First-principles data

Compound & Case & Theory & Remark & Quadrupole coupling C_Q of ¹⁷O [MHz] \\
\hline
amorphous InGaZnO4 cooled from the melt at 270 K/ps & O atom (bonded to 1 In and 2 Ga at 1.83 to 2.30 Å), defect-free, melt-quenched sample 2 & LAK on r2SCAN geometries & such values missed their lab check; a learned potential made the glass & 5.52 \\